r²SCAN run on Ni7Si [#123] (remark: the magnetic order is undecided) finished: net spin moment = 0.43 μB/atom
r²SCAN run on Lu2Mg3O6 [#12] finished: formation enthalpy = -3.24 eV/atom
r²SCAN run on Ir2InGa [#123] finished: B_0 = 218 GPa
r2SCAN+rVV10 run on PdRuSbTe3 [Pca21] finished: calculated band gap = 0.00 eV
r²SCAN run on ScPt7 [#65] finished: shear modulus G = 87 GPa, tensile modulus = 233 GPa
r2SCAN+rVV10 run on Y3SbTe6 [#12], neutral missing antimony atom (v_Sb) finished: net moment change per monovacancy (ΔM_vac) = 0.00 μ_B
r2SCAN+rVV10 run on PbIn2O4 [Pnma] finished: net spin moment = 0.00 μB/atom
r²SCAN run on Sr4AgO6 [#2] finished: mean atomic volume = 15.4 Å³ per atom
r²SCAN run on Lu2InSi2 [P4/mbm], (301) surface finished: surface energy γ = 1.09 J m-2
r²SCAN run on cadmium hafnate [#148] finished: shear modulus G = 51 GPa, tensile modulus = 138 GPa
r²SCAN run on GaBF4 [#62] finished: formation enthalpy = -2.63 eV/atom
r²SCAN run on Li14Zn12N13 [#146], neutral missing nitrogen atom (v_N), N-rich finished: defect formation enthalpy ΔH_f = 0.88 eV
G₀W₀@r2SCAN (with r2SCAN's spin-orbit coupling added) run on selenium dioxide [#19] finished: calculated lowest direct G₀W₀ quasiparticle gap including SOC = 5.19 eV, calculated minimum direct gap minus fundamental gap from G0W0 with spin-orbit coupling = 0.09 eV
r²SCAN run on V3AsN [Cmcm] finished: mass density = 6.62 g cm⁻³, energy above the convex hull of competing phases = 61 meV per atom, cohesive energy of the solid = 5.19 eV/atom, electronic density of states at the Fermi level N(E_F) = 0.60 per eV per atom
r²SCAN run on Sc2Zr3CoNi4Sn5 [C2], (42-3) surface finished: surface energy γ = 1.70 J m-2
the study of a defect (r2SCAN, against HSE06's band edges, with one trapped carrier's self-interaction removed) run on CdBeSe2 [#122], phosphorus substituting for selenium (P_Se) finished: defect formation energy E_f (E_F at midgap, most favorable chemical potentials) = 0.58 eV
r²SCAN run on titanium nitride (100) surface, slab: large finished: E_ads(F) from r2SCAN = -1.66 eV
r²SCAN run on W2MoGeSi5 [#65] finished: net spin moment = 0.00 μB/atom
r²SCAN run on ThPd6Sn (110) surface [#225] finished: electron work function = 3.88 eV
r2SCAN+rVV10 run on Mg2ZrTe4 [#10] finished: B_0 = 44 GPa
HSE run on lithium metathioborate [#122] finished: calculated smallest valence-to-conduction band separation at the same k-point = 3.38 eV
r²SCAN run on beta-magnesium molybdate (110) surface [#12] finished: surface energy γ = 0.32 J m-2
r2SCAN+rVV10 run on CdAl2GeAs4 [#82] finished: net spin moment = 0.00 μB/atom
r²SCAN run on La5Al3Ti3O18 [#2] finished: mass density = 5.91 g cm⁻³, energy above the convex hull of competing phases = 25 meV per atom, cohesive energy of the solid = 6.87 eV/atom
r²SCAN run on Ca7Bi2S10 [#1] finished: formation enthalpy = -1.90 eV/atom
RPBE run on Co18Ni14IrCu11 [R3m], (0001) surface finished: RPBE-calculated carbon adsorption energy ΔE_C* = 4.18 eV
a fit to the RPA's screening (on r2SCAN's bands) run on mullite-type Bi2Al4O9 finished: inverse screening length = 1.36 Å⁻¹
r2SCAN+rVV10 run on FeTaSb7(BF4)7F36 (110) surface [#6] finished: surface energy γ = 0.12 J m-2
r²SCAN run on MgNiCu [#74] finished: formation enthalpy = -0.13 eV/atom
r²SCAN run on FeIr2Zn2 [#139] finished: mass density = 14.06 g cm⁻³, energy above the convex hull of competing phases = 31 meV per atom, cohesive energy of the solid = 4.60 eV/atom, electronic density of states at the Fermi level N(E_F) = 0.21 per eV per atom
r²SCAN run on Lu4Te5 [#194] finished: mass density = 7.92 g cm⁻³, energy above the convex hull of competing phases = 83 meV per atom, cohesive energy of the solid = 4.57 eV/atom, electronic density of states at the Fermi level N(E_F) = 0.31 per eV per atom
r²SCAN run on Ti4Nb2InB10S2 [#187] finished: mean atomic volume = 10.9 Å³ per atom